Computed values

## gas-phase dissociation AlBr3(NCMe)⁺ → AlBr2(NCMe)⁺ + Br, NCMe: acetonitrile
ωB97M-V//ωB97X-D3(BJ) results
remark: not checked against measurements
dissociation energy at 0 K: 0.99 eV